First-principles data

| Formula | Case | Method | Remark | Result |
|---|---|---|---|---|
| amorphous InGaZnO4 surface at a coverage of 6.9 OH per nm² | O atom (in Cl2HOZr; bonded to H and Zr, and to In of the surface) of the adsorbed product of the step O-ZrCl3* + H2O → O-ZrCl2(OH)* + HCl (earlier: ZrCl4 binds at O-H and loses Cl as HCl), θ = 0.86 nm⁻² | PBEsol ΔSCF on r2SCAN+rVV10 geometries | its lab check passed, but had no case like this; one small patch, and a learned potential made the glass; the surface is metastable, as it has a lower form; the product may have lower forms | binding energy Eb of the oxygen 1s level with respect to the vacuum level of the surface without adsorbates (calibrated to one measured line) 536.15 eV; O 1s relative binding energy (substrate line set to zero) 1.51 eV |
| hydroxylated rutile SnO2(110), with 4.7 terminal OH and 4.7 bridging OH per nm² | surface O atom (bonded to Sn, and to Hf of the adsorbate; level with the adsorbate-free surface's top heavy atom) beside the adsorbed product of the step O-H* + HfCl4 → O-HfCl3* + HCl, θ = 0.78 nm⁻² | r2SCAN ΔSCF on r2SCAN+rVV10 geometries | its lab check passed, but had no case like this; the product may have lower forms | binding energy Eb of the oxygen 1s level with respect to the vacuum level of the surface without adsorbates (calibrated to one measured line) 535.20 eV; O 1s relative binding energy (substrate line set to zero) -0.80 eV; initial-state contribution to the substrate-referenced oxygen 1s binding-energy shift -1.02 eV; relaxation contribution to the O 1s chemical shift with respect to the substrate peak 0.22 eV |
| a-SiO2 between two TaN(001) contacts (4.0 extra O/nm²) | O atom (bonded to 2 Si at 1.70 Å and 1 Ta at 2.72 Å; 2.6 Å into the amorphous SiO2 from the electrode's outer plane) in a stack | PBEsol ΔSCF on r2SCAN geometries | atoms' shifts narrowly missed their lab check; one small model of the interface; the oxide's binding energies are probably too high | O 1s core-level binding energy referenced to EF and calibrated against one experimental peak 532.75 eV |
| α-cristobalite SiO2(101) with 4.9 single silanols per nm² | surface O atom (bonded to Si, and to Hf of the adsorbate; 0.3 Å below the adsorbate-free surface's top heavy atom) beside the adsorbed product of the step O-HfCl3* + H2 → O-HfHCl2* + HCl (earlier: HfCl4 binds at O-H and loses Cl as HCl), coverage 0.61 per nm² | r2SCAN ΔSCF on r2SCAN+rVV10 geometries | its lab check passed, but had no case like this; the product may have lower forms | binding energy Eb of the oxygen 1s level with respect to the vacuum level of the surface without adsorbates (calibrated to one measured line) 537.26 eV; O 1s relative binding energy (substrate line set to zero) -0.72 eV; initial-state contribution to the substrate-referenced oxygen 1s binding-energy shift -0.12 eV; relaxation contribution to the O 1s chemical shift with respect to the substrate peak -0.60 eV |
| TiN(111) slab capped by a complete O plane in place of the next N plane, with one O–H bond per three capping O atoms | O atom (bonded to 2 O, and to Ti of the surface) of intact adsorbed O3, θ = 1.08 nm⁻² | r2SCAN ΔSCF on r2SCAN+rVV10 geometries | its lab check passed, but had no case like this; an idealized termination; at best metastable, as a reacted form is lower; a bond of the surface opens | O 1s core-level binding energy relative to EF (calibrated against one experimental peak) 534.06 eV |
| amorphous HfO2 between TiN(001) electrodes | O atom (bonded to 3 Hf at 2.01 to 2.27 Å; 1.7 Å from the defect's centre; 3.5 Å into the amorphous HfO2 from the electrode's outer plane) at an O vacancy (2.0 Å into the amorphous HfO2 from the electrode's outer plane) in a stack | LAK ΔSCF on r2SCAN geometries | atoms' shifts narrowly missed their lab check; one small model of the interface; the stack has a lower, rebuilt form; the oxide's binding energies are probably too high | O 1s core-level binding energy referenced to EF and calibrated against one experimental peak 531.39 eV |
| (0001)-oriented α-Al2O3 with its surface hydroxylated to 15.3 bridging OH per nm² | surface O atom (bonded to Al, and to Si of the adsorbate; 0.5 Å above the adsorbate-free surface's top heavy atom) beside intact adsorbed Si2Cl6, θ = 0.73 nm⁻² | PBEsol ΔSCF on r2SCAN+rVV10 geometries | its lab check passed, but had no case like this; partly dissociated, with a bond stretched by over 18%; a bond of the surface opens | binding energy Eb of the oxygen 1s level with respect to the vacuum level of the surface without adsorbates (calibrated to one measured line) 534.78 eV; O 1s relative binding energy (substrate line set to zero) 0.43 eV |
| hydroxylated monoclinic HfO2(-111) surface (2.3 terminal OH/nm², 2.3 bridging OH/nm²) | surface O atom (bonded to Hf, and to Hf of the adsorbate; 0.3 Å above the adsorbate-free surface's top heavy atom) beside the adsorbed product of the step O-H* + O-Hf(NEt2)3* → (O)2Hf(NEt2)2* + HNEt2 (earlier: Hf(NEt2)4 binds at O-H and loses NEt2 as HNEt2), θ = 0.76 nm⁻² | HSE06 ΔSCF on r2SCAN+rVV10 geometries | its lab check passed, but had no case like this; the product may have lower forms | binding energy Eb of the oxygen 1s level with respect to the vacuum level of the surface without adsorbates (calibrated to one measured line) 534.00 eV; O 1s relative binding energy (substrate line set to zero) -1.20 eV |